We ran WC on trigonal Na2Ba6PN (P-3m1) (remark: doubtful: it includes the strain energy of another functional's geometry) and found that its energy of mixing from NaBa3N and NaBa3P in the P63/mmc structure is 25.47 meV/atom.